{"compound": "C14H24FeKN8", "space_group": "I4/m", "method": "r2SCAN+rVV10", "energy above hull [meV/atom]": 189, "cohesive energy [eV/atom]": 4.41, "density [g/cm³]": 1.48}
{"compound": "Ba2Ag5Ga5", "space_group": "Amm2", "method": "r2SCAN", "colour CIELAB (L*)": 81, "colour CIELAB (a*)": 2, "colour CIELAB (b*)": 1, "colour CIELAB (C*)": 3}
{"compound": "Cs2SrPbBr6", "space_group": "P4/mmm", "method": "r2SCAN+rVV10", "volume [Å³/atom]": 41}
{"compound": "MgScON", "space_group": "P4/mmm", "method": "r2SCAN shifted to the HSE06 gap", "refractive index at 589 nm (across c)": 3.06, "refractive index at 589 nm (along c)": 2.13}
{"compound": "Ba7SiO4(BO3)3Br", "space_group": "P63mc", "method": "HSE06", "theoretical band gap [eV]": 6.0}
{"compound": "Ba2Ag3Zn4Sn", "space_group": "P-4m2", "method": "r2SCAN", "plasma frequency [eV]": 3.55, "rms Fermi velocity [×10⁵ m/s]": 4.87, "resistivity times mean free path [×10⁻¹⁶ Ω m²]": 21.2, "lowest plasma frequency [eV]": 2.56, "highest plasma frequency [eV]": 3.95, "resistivity times mean free path along best axis [×10⁻¹⁶ Ω m²]": 16.9}
{"compound": "Sr2Ca3Ga5Si5", "space_group": "P-6m2", "method": "r2SCAN", "interband ε2 (3 eV)": 13, "interband ε2 (5 eV)": 7.5}
{"compound": "Na3CdSbSe4", "space_group": "P21/c", "method": "r2SCAN+rVV10", "energy above hull [meV/atom]": 0.0, "cohesive energy [eV/atom]": 2.98, "density [g/cm³]": 4.46, "formation energy with spin-orbit coupling [eV/atom]": -0.942}